Formula, Space group, System, Method, Result
DyCsSe2, "R-3m, No. 166", -, hybrid DFT (HSE06), largest spin moment on one atom 4.881 μB
ZnMn2CrO6, R3, +1.5% biaxial strain in the (0001) plane, DFT (PBEsol), "largest spin moment on one atom 3.120 μB; energy relative to the unstrained cell 3.838 meV/atom; mean in-plane stress, positive in tension 4.554 GPa"
RbCoO6Br, "P312, No. 149", -, TM, largest spin moment on one atom 0.606 μB
CrTe5, "Cmcm, No. 63", -, M06-SX, largest spin moment on one atom 3.538 μB
Ba4TiRuO8, "Cmmm, No. 65", -, hybrid DFT (HSE06), largest spin moment on one atom 1.493 μB
AgMnSe2, "R3m, No. 160", -, hybrid DFT (HSE06), largest spin moment on one atom 4.145 μB
Co3Sn2, "P4/mmm, No. 123", -, DFT (r2SCAN), largest spin moment on one atom 2.117 μB
C12H36Cl12O6S6Tc3, P-1, -, DFT-LDA, largest spin moment on one atom 2.175 μB
Cu3Au-type PtNi3, -, +3.6% shear strain between [110] and [001], DFT (r2SCAN), largest spin moment on one atom 0.850 μB
La2FeAlO6, "C2/m, No. 12", +1% biaxial strain in the (001) plane, DFT (r2SCAN), "largest spin moment on one atom 4.105 μB; energy relative to the unstrained cell 2.593 meV/atom; mean in-plane stress, positive in tension 3.697 GPa"
MnSnGe, "I4mm, No. 107", -, HSEsol, largest spin moment on one atom 3.867 μB
CoNi4Fe3, "I4/mmm, No. 139", on the lattice of CoPt4Fe3, DFT (r2SCAN), largest spin moment on one atom 3.346 μB
KFeO6I, "P312, No. 149", at 5 GPa, PBEsol+SOC, "largest spin moment on one atom 1.677 μB; largest orbital moment on one atom, in size 0.003 μB"
V2SSe3, "Pmn21, No. 31", on the lattice of Sn2SSe3, hybrid DFT (HSE06), largest spin moment on one atom 1.824 μB
AmOBr, -, "2D slab, +0.75% biaxial strain in its plane", DFT (PBEsol), "largest spin moment on one atom 5.314 μB; energy relative to the unstrained cell 0.888 meV/atom; mean in-plane stress, positive in tension 0.723 N/m"
Mg7MnO8, "P4/mmm, No. 123", +1% uniaxial strain along [110], TASK, largest spin moment on one atom 4.579 μB; median energy of the optical transitions 13.84 eV